Simulation summary

| compound | space group | theory | remark | volume [Å³ per atom] |
|---|---|---|---|---|
| orthorhombic As2Sr3 | Immm | PET-OMAD-S (machine-learned potential) | - | 39.3 |
| monoclinic AlInN4Sc2 | P2/m | PET-OMat-S (machine-learned potential) | - | 11.2 |
| Bi4STe4Se | Cm | HSE06+D3 | - | 32.4 |
| rhombohedral Co2NiV | R-3m | r²SCAN | doubtful | 10.9 |
| monoclinic Ge4La6Pd3Pt | C2 | HSE06 | - | 25.5 |
| Cd2HgO3 | Imm2 | LDA | - | 16.3 |
| monoclinic AuCdTi2 | P21/m | PET-OMat-S (machine-learned potential) | - | 18.0 |
| orthorhombic FeN2Sr | Cmce | GGA-PBEsol | - | 13.6 |